When Hf2RhAu3 in P4mm is calculated with DFT-PBEsol, the density of states within about 0.2 eV of the Fermi level is 0.452 states/eV per atom.